First-principles data

Compound & Symmetry & Case & Functional & Remark & Substitution energy [eV] \\
\hline
Pb₂ZrNbO₆ & R3m, rhombohedral & Cu dopant on a Pb site (site 1 of 2), 1 out of 8 & PBEsol & - & 1.1 \\
Ti3SiN2 & P63/mmc & Sn substituting for Si, 1 in 8 & r²SCAN & - & 0.9 \\
YP5 & P21/m & Ca substituting for Y, 1 in 6 & N12 & - & 1.3 \\
Ga4As3Sb & Pmm2 & Ge substituting for As (site 1 of 2), 1 in 12 & LDA & doubtful: it includes the strain energy of another functional's geometry & 0.8 \\
Zr2InSn & P4/mmm & Pb substituting for In, 1 in 8 & PBEsol & - & 0.5 \\
B3 beryllium telluride & - & P dopant on a Te site, 1 out of 27 & MACE-MPA-0 (machine-learned potential) & - & 0.4 \\
WNi₆Ga & P4/mmm, tetragonal & In dopant on a Ga site, 1 out of 4 & r²SCAN & - & 0.9 \\
InGa₅Sb₆ & R3, rhombohedral & Se dopant on a Sb site (site 4 of 4), 1 out of 24 & r²SCAN & doubtful & 0.2 \\